Calculated properties

| Crystal | Symmetry | Case | Method | Remark | Result | experiment |
|---|---|---|---|---|---|---|
| hexagonal MoB₂ | No. 194 | - | r2SCAN+rVV10 | - | average DOS within approximately ±0.4 eV of the Fermi level 0.269 states/eV per atom; G_VRH 237.0 GPa; Young's modulus (Voigt–Reuss–Hill average) 568.7 GPa; C11 604.2 GPa; C12 136.3 GPa; C13 165.9 GPa | MoB2 (phase not stated): Young's modulus = 569 GPa |
| trigonal HfSn₃S₇Se | No. 156 | - | rev-vdW-DF2 | - | mh* (harmonic average over directions) 0.523 m_e | - |
| monoclinic Br₂Cl₃F₃ | No. 8 | - | PBE+D3(BJ) | doubtful | CBM effective mass 1.63 m_e | - |
| wurtzite ZnO | No. 186 | -0.75% equibiaxial strain in (0001) | HSE06@PBE | - | calculated minimum direct band gap 2.577 eV | unstrained ZnO (wurtzite, P63mc): band gap = 3.2 eV |
| monoclinic MnFe₂Ni₃ | No. 10 | -2.25% equibiaxial strain in (001) | PBEsol | - | calculated electronic band gap 0.00 eV | - |
| orthorhombic HfZr₃O₈ | No. 25 | +1% equibiaxial strain in (001) | PET-MAD-S 1.6 (machine-learned potential) | - | atomic volume 11.4 Å³/atom | - |
| trigonal HfMoN₂ | No. 164 | - | PBE | doubtful | average DOS within approximately ±0.2 eV of the Fermi level 0.280 states/eV per atom | - |
| tetragonal In₄SbAs₂P | No. 111 | - | PBE | - | E_f -0.18 eV atom⁻¹ | - |
| orthorhombic Sr₂ZrSnO₆ | No. 25 | - | rigid-ion Morse (force field) | doubtful | C44 79.06 GPa; Poisson's ratio (Hill) 0.257; longitudinal acoustic velocity (polycrystalline average) 7.217 km/s; aggregate shear-wave velocity VS 4.125 km/s; Debye temperature from elastic constants 566.8 K | - |
| orthorhombic Sc₂InN₃ | No. 71 | -3.6% uniaxial deformation along [100] | LDA | - | mh* (harmonic average over directions) 0.536 m_e; strain energy per atom 18.65 meV atom⁻¹; uniaxial stress (tension positive) -14.89 GPa | - |
| trigonal ScCu₂InO₄ | No. 164 | under uniaxial strain of +2% in the [11̄00] direction, other dimensions fixed | PBE | doubtful | mh* (harmonic average over directions) 2.773 m_e | - |
| Sn3Si4Ge7 | Cm | - | revTPSS | doubtful: the gap is so narrow that the bands may be crossed or inverted | calculated minimum direct band gap 0.126 eV | - |
| orthorhombic CoAl₂ | No. 65 | - | r²SCAN | - | calculated electronic band gap 0.00 eV | - |
| orthorhombic Al₅NP₄ | No. 44 | - | PBE | - | longest center-to-vertex distance in the N coordination polyhedron 2.116 Å | - |
| Sn5S2Se2Te | Imm2 | +1.5% biaxial strain in the (010) plane | LDA | - | atomic volume 26.5 Å³/atom | - |
| monoclinic CdAlS₂Cl | No. 10 | pressure: 4.5 GPa | PBEsol+D3(BJ) | doubtful | CBM effective mass 0.28 m_e | - |
| CuZnO2 | P-4m2 | - | MACE-MPA-0 (machine-learned potential) | - | atomic volume 12.1 Å³/atom | - |
| monoclinic InAl₂As₃ | No. 8 | - | MACE-MPA-0 (machine-learned potential) | - | G_VRH 29.35 GPa; Young's modulus (Voigt–Reuss–Hill average) 77.02 GPa; Poisson's ratio (Hill) 0.312; Vickers hardness predicted by an empirical model 4.431 GPa; longitudinal acoustic velocity (polycrystalline average) 4.999 km/s; aggregate shear-wave velocity VS 2.612 km/s | - |
| monoclinic Tb₇Cr₄B₉ | No. 12 | - | PBE | - | E_f 0.13 eV atom⁻¹ | - |
| rhombohedral ScIn₂GaO₆ | No. 146 | - | PBE | - | lowest zone-centre optic mode frequency (negative when imaginary) 132.4 cm⁻¹ | - |
| monoclinic Al₄P₃As | No. 8 | -2.4% uniaxial deformation along [010] | GLLB-SC | - | mh* (harmonic average over directions) 0.363 m_e | - |
| RbKH4N2 | Pm | - | PBE+D3(BJ) | - | CBM effective mass 0.41 m_e | - |
| rock-salt BaS | Fm-3m | - | MACE-MPA-0 (machine-learned potential) | - | E_f -2.08 eV atom⁻¹ | formation enthalpy = -443.5 kJ/mol (NaCl type, 298 K) |
| orthorhombic GeSi₇ | No. 38 | +1% uniaxial deformation along [001] | AM05 | - | calculated minimum direct band gap 0.615 eV | - |
| SnNiBr₄ | - | 2D slab, in the CoNiBr₄ lattice | PBEsol | - | maximum spin magnetic moment on a single atom 1.260 Bohr magnetons | - |
| monoclinic W₂MoHfSi₅ | No. 8 | - | LAK | - | atomic volume 14.8 Å³/atom | - |
| Sn2CGe | P63mc | -1% biaxial strain in the (0001) plane | PBEsol | - | atomic volume 21.5 Å³/atom | - |
| rhombohedral HfWCSi | No. 160 | - | PET-OMAD-S (machine-learned potential) | - | B0 185 GPa | - |
| tetragonal Fe₂CoNi | No. 123 | - | LDA | doubtful | Fermi-surface average of vF 2.217 10⁵ m/s | - |
| trigonal ScInN₂ | No. 164 | - | PBE | without LO-TO splitting | ω_max(Γ) 607 cm⁻¹ | - |
| monoclinic TiSiO₄ | No. 4 | - | r²SCAN | doubtful | mh* (harmonic average over directions) 1.805 m_e | - |
| rhombohedral Al₇P₂As₅ | No. 160 | +1% equibiaxial strain in (0001) | GFN1-xTB (tight binding) | - | strain energy per atom 1.795 meV atom⁻¹; mean in-plane normal stress in the tension-positive convention 1.324 GPa | - |